First-principles data

| Formula | System | Theory | Remark | Mean carrier speed at the Fermi energy [10⁵ m/s] |
|---|---|---|---|---|
| α-Ti | +1.5% [1-100] uniaxial strain, lateral dimensions fixed | r²SCAN | doubtful | 2.924 |